{"formula": "γ-MoC", "sg": "P-6m2", "measured": "density = 8.7 g/cm³ (γ, hexagonal)", "xc": "r2SCAN", "mass density [g/cm3]": 8.67, "energy above the convex hull of competing phases [meV atom⁻¹]": -59, "cohesive energy (E_coh) [eV per atom]": 6.78, "total DOS at the Fermi energy [per eV per atom]": 0.19}
{"formula": "Y2O2S", "sg": "P63/mmc", "xc": "r2SCAN", "atomic volume [A^3/atom]": 17}
{"formula": "NbW2B", "sg": "Cmcm", "xc": "PBEsol", "incompressibility [GPa]": 304}
{"formula": "RhSn4", "sg": "I4_1/acd", "xc": "r2SCAN", "net magnetization [μB per atom]": 0.0}